Simulation summary

Crystal, Symmetry, System, Functional, Remark, Result
Yb-Co compound YbCo2, Fd-3m, -, DFT-PBEsol, doubtful, density of states within about 0.4 eV of the Fermi energy 2.657 states/eV per atom
Cr5Al8, R3m, "Ge substituting for Al (next to 9 Al and 3 Cr), 1 in 16", DFT-PBEsol, -, density of states within about 0.4 eV of the Fermi energy 0.854 states/eV per atom; spin polarisation of the electronic states near the Fermi level 0.14 %; total spin magnetic moment of the cell 5.193 μ_B; highest spin moment of any atom 0.657 μ_B
K2PdNiH6 (potassium palladium nickel hydride), P-3m1, "neutral K_i center, 30-atom simulation cell", DFT-r2SCAN, -, density of states within about 0.4 eV of the Fermi energy 0.120 states/eV per atom
Mn2CoSb, F-43m, "neutral Mn-on-Co antisite, 32-atom cell", DFT-r2SCAN, "doubtful: the run may have ended in a false, metastable or unconverged electronic or spin state", density of states within about 0.4 eV of the Fermi energy 0.722 states/eV per atom; spin polarisation of the electronic states near the Fermi level -40.80 %; total spin magnetic moment of the cell 63.23 μ_B; highest spin moment of any atom 3.715 μ_B
Pd5Zn2Si (palladium zinc silicide), Pbam, "Cu_Zn center, 1 in every 8 substituted", DFT-HSE06, -, density of states within about 0.4 eV of the Fermi energy 0.205 states/eV per atom
LaIr2B2N, I4/mmm, -, DFT-PBEsol, -, density of states within about 0.4 eV of the Fermi energy 0.201 states/eV per atom
Pt-Cu compound Pt3Cu5, Cmmm, "neutral Cu_Pt center (next to 10 Cu and 2 Pt), 32-atom simulation cell", DFT-HSE06, -, density of states within about 0.4 eV of the Fermi energy 0.339 states/eV per atom
EuHgSnS4, Ama2, "Ga substituting for Hg, 1 in 4", DFT-r2SCAN, -, density of states within about 0.4 eV of the Fermi energy 0.911 states/eV per atom; spin polarisation of the electronic states near the Fermi level 94.36 %; total spin magnetic moment of the cell 27 μ_B; highest spin moment of any atom 6.793 μ_B
LuB12, Fm-3m, -, mBEEF, -, density of states within about 0.4 eV of the Fermi energy 0.072 states/eV per atom
Nb-Mo-Sn compound Nb5MoSn2, P-4m2, "neutral V_Nb center (site 1 of 2), 32-atom simulation cell", DFT-r2SCAN, -, density of states within about 0.4 eV of the Fermi energy 0.870 states/eV per atom
Zr-Pd-Ni-In compound Zr2PdNi3In2, P-4m2, -, DFT-PBEsol, -, density of states within about 0.4 eV of the Fermi energy 0.702 states/eV per atom
BaNiGe (barium nickel germanide), Pnma, "Sb_Ge center, 1 in every 8 substituted", r2SCAN+SOC, -, density of states within about 0.4 eV of the Fermi energy 0.552 states/eV per atom
Hf6VBi2, P31m, -, DFT-r2SCAN, -, density of states within about 0.4 eV of the Fermi energy 0.713 states/eV per atom
Ti5Se4 (titanium selenide), I4/m, "Sn_Ti center (7-fold site), 1 in every 15 substituted", DFT-HSE06, -, density of states within about 0.4 eV of the Fermi energy 0.438 states/eV per atom
YV2Pd9, P4/mmm, "Au substituting for Pd (site 2 of 4), 1 in 18", DFT-r2SCAN, doubtful, density of states within about 0.4 eV of the Fermi energy 0.633 states/eV per atom; spin polarisation of the electronic states near the Fermi level 52.28 %; total spin magnetic moment of the cell 5.748 μ_B
La-Y-Pd-Cu compound LaYPdCu, F-43m, "Ni_Cu center, 1 in every 8 substituted", r2SCAN+rVV10, -, density of states within about 0.4 eV of the Fermi energy 0.696 states/eV per atom
Fe-Ir-Rh compound Fe2Ir9Rh, P4/mmm, "neutral Ir_Fe center, 48-atom simulation cell", DFT-r2SCAN, -, density of states within about 0.4 eV of the Fermi energy 0.907 states/eV per atom; spin polarisation of the electronic states near the Fermi level 9.10 %; total spin magnetic moment of the cell 22.01 μ_B; highest spin moment of any atom 3.258 μ_B
Sc-Cu-Zn compound ScCu2Zn10, P-1, -, DFT-r2SCAN, -, density of states within about 0.4 eV of the Fermi energy 0.333 states/eV per atom
Ca2Pd9Sb4 (calcium palladium antimonide), P-3m1, "Y_Ca center, 16.7% Y doping", HSEsol, -, density of states within about 0.4 eV of the Fermi energy 0.347 states/eV per atom
PtSTe, Pm, "Bi_Te center (site 1 of 4), 1 in every 8 substituted", rVV10, -, density of states within about 0.4 eV of the Fermi energy 0.322 states/eV per atom
Ni6Zn2C (nickel zinc carbide), P4/mmm, "neutral V_Ni center (12-fold site), 36-atom simulation cell", DFT-PBEsol, "doubtful: the average over energy may be far from the value at the Fermi level itself, and can even change the other way", density of states within about 0.4 eV of the Fermi energy 0.655 states/eV per atom
Ba-Ir-Ga compound BaIr2Ga9, P6/mmm, "neutral V_Ir center, 24-atom simulation cell", DFT-PBEsol, -, density of states within about 0.4 eV of the Fermi energy 0.336 states/eV per atom
A15 Ta3Sn, -, "Mn_Sn center, 1 in every 8 substituted", DFT (LDA), -, density of states within about 0.4 eV of the Fermi energy 0.979 states/eV per atom
Mg3Y3Pt2Al, P31m, "Hf substituting for Y, 1 in 9", DFT (LDA), -, density of states within about 0.4 eV of the Fermi energy 0.671 states/eV per atom
ordered Ba0.25Ca0.75Al2, P3m1, -, DFT-PBEsol, -, density of states within about 0.4 eV of the Fermi energy 0.504 states/eV per atom
Ta6W2SeSTe14, Pm, -, DFT (LDA), "doubtful: the cells may differ in a second way, such as a distortion that only some of them made, so their differences needn't come from the stated change", density of states within about 0.4 eV of the Fermi energy 0.586 states/eV per atom
Ta-Mo compound TaMo2, P-3m1, "neutral B_i center, 36-atom simulation cell", r2SCAN+SOC, -, density of states within about 0.4 eV of the Fermi energy 0.507 states/eV per atom
Sr-Ti-Pt-Al compound SrTiPt2Al, I-4m2, "Hg_Al center, 1 in every 5 substituted", DFT-HSE06, -, density of states within about 0.4 eV of the Fermi energy 0.672 states/eV per atom
Ag-In-Sn compound Ag8In2Sn, C2/m, -, DFT-r2SCAN, -, density of states within about 0.4 eV of the Fermi energy 0.269 states/eV per atom
Nb2CSSe, -, "neutral S vacancy in a sheet, 35-atom cell", DFT (LDA), -, density of states within about 0.4 eV of the Fermi energy 0.315 states/eV per atom
Ag-In-Sn compound Ag5InSn, C2/c, -, DFT-r2SCAN, -, density of states within about 0.4 eV of the Fermi energy 0.250 states/eV per atom
Mn2AuS4 (manganese gold sulfide), Fd-3m, "Cu_Au center, 1 in every 4 substituted", HISS, -, density of states within about 0.4 eV of the Fermi energy 0.226 states/eV per atom; spin polarisation of the electronic states near the Fermi level 98.07 %; total spin magnetic moment of the cell 28 μ_B; highest spin moment of any atom 4.062 μ_B